At the r2SCAN level, Na3Tl(PO4)2 (#12) shows a formation energy from the elements of -2.17 eV/atom. According to r2SCAN+rVV10, calcium hydride iodide (#129) has a formation energy from the elements of -1.31 eV/atom. At the r2SCAN level, NaAu4In4 (#87) shows a formation energy from the elements of -0.24 eV/atom. At the r2SCAN+U level, CaYCrO4 (#39) shows a formation energy from the elements of -3.20 eV/atom. According to r2SCAN+rVV10, CsRuCu3As2 (#62) has a formation energy from the elements of -0.20 eV/atom. According to r2SCAN, Li2CrMoS4 (#13) has a formation energy from the elements of -1.17 eV/atom. According to r2SCAN+rVV10, BiBeCl5 (#14) has a formation energy from the elements of -1.39 eV/atom. At the r2SCAN level, Ni3ZnB2 (C2/m) shows a formation energy from the elements of -0.29 eV/atom. According to r2SCAN, beta-tin-type InSb (I-4m2) has a formation energy from the elements of -0.04 eV/atom. As measured, InSb (cubic, F-43m) has a formation enthalpy of -30.5 kJ/mol (298 K). At the r2SCAN level, CsMo2F7 (#125) shows a formation energy from the elements of -2.72 eV/atom. According to PBE, Li2CrCl4 (#12) has a formation energy from the elements of -1.47 eV/atom. At the r2SCAN level, Cs3CuRhO5 (#12) shows a formation energy from the elements of -1.19 eV/atom. At the r2SCAN+rVV10 level, CuGaSi2P4 (#82) shows a formation energy from the elements of -0.35 eV/atom. According to r2SCAN+rVV10, Ac2NiPdO6 (#14) has a formation energy from the elements of -2.42 eV/atom. At the r2SCAN+U level, SrV2Cl6 (#162) shows a formation energy from the elements of -2.00 eV/atom. At the r2SCAN+rVV10 level, protactinium diantimonide (#129) shows a formation energy from the elements of -0.63 eV/atom. At the r2SCAN+rVV10 level, SrZr2N2I4 (P21/m) shows a formation energy from the elements of -1.71 eV/atom. At the r2SCAN level, AgCa2LaSe4 (#139) shows a formation energy from the elements of -1.88 eV/atom. At the r2SCAN level, Zr2Cd (#139) shows a formation energy from the elements of -0.13 eV/atom. According to PBE, GaPO4 (P-1) has a formation energy from the elements of -2.07 eV/atom. In experiments on GaPO4 (trigonal, P3121), the formation enthalpy is -1413 kJ/mol. At the r2SCAN level, LuCo2Ge2 (I4/mmm) shows a formation energy from the elements of -0.50 eV/atom. According to PBE, Sc5NiSi3 (P63/mcm) has a formation energy from the elements of -0.66 eV/atom. According to PBE, CsAlTe2 (#119) has a formation energy from the elements of -0.76 eV/atom. According to r2SCAN+rVV10, Ta3Co2B3Te (#12) has a formation energy from the elements of -0.53 eV/atom.